With r2SCAN+D3(BJ), we obtain for MgCd4S3Se2 (space group R3m) a heat of formation of -0.96 eV/atom.
Calculations on Cs incorporated on the Ba sublattice (7-fold site) in barium vanadium oxide Ba3VO6 (space group Cmc21) (with 8.33% cesium) with r2SCAN yield an a-axis length of 10.51 Å, a cell length b of 13.37 Å, a c of 5.741 Å, a ⟨dNN⟩ (dopant site, 7-fold coordination) of 3.075 Å and a relative change in volume per atom of 2.074 %.
Calculations on neutral H at an interstitial site in Sr-Pt-Au compound SrPtAu11 (space group P-1) (26 atoms per supercell, pure elements as reference) with HSE06 (remark: doubtful: it includes the strain energy of another functional's geometry) yield a formation enthalpy of 0.41 eV.
With BEEF-vdW, we obtain for the Pt-Ni-Al compound PtNi3Al4 (space group I4/mmm) (remark: doubtful: it includes the strain energy of another functional's geometry) a heat of formation of -0.72 eV/atom.
With r2SCAN, we obtain for Br incorporated on the Se sublattice (site 3 of 3) in Sb2Se3 (diantimony triselenide) (space group P21/m) (on 1 of 24 sublattice sites) (remark: doubtful: the cells may differ in a second way, such as a distortion that only some of them made, so their differences needn't come from the stated change) a substitution energy of -0.49 eV.
With PBEsol, we obtain for a (110) slab of Fe-Ga-Al compound Fe5GaAl4 (space group P4/mmm) (6.0 Å thin film) a work function φ of 4.81 eV.
Calculations on the magnesium mercury zinc sulfide Mg2HgZnS4 (space group P3m1) with PBEsol yield a heat of formation of -0.95 eV/atom.
With HSE06, we obtain for a sheet of NiNb2S4Se2 a work function φ of 5.53 eV.
Calculations on a neutral vacancy on the W sublattice (next to 4 S and 2 Te) in a sheet of NbW2S5Te (periodic cell with 27 atoms) with TASK (remark: doubtful) yield a work function φ of 5.09 eV.
Calculations on a (001) slab of V-Au compound VAu8 (space group I4/mmm) (6.0 Å thin film) with SevenNet-0 (machine-learned potential) (remark: not the ground state) yield a surface energy per unit area of 1.00 J/m^2.
With PET-MAD-S 1.6 (machine-learned potential), we obtain for the Pt-Au-Cu compound PtAu4Cu5 (space group P4/mmm) a G_Hill of 40.14 GPa, an E_Hill of 110.0 GPa, an elastic constant C11 of 191.7 GPa, an elastic constant C12 of 112.8 GPa, an elastic constant C13 of 129.0 GPa and an elastic constant C33 of 153.3 GPa.
With r2SCAN+rVV10, we obtain for the manganese iron boride Mn3FeB4 (space group Pm) an electronic density of states near the Fermi level (within about 0.4 eV) of 0.346 states/eV per atom, a DOS spin polarization near EF of -5.81 % and a largest atomic spin magnetic moment of 2.311 Bohr magnetons.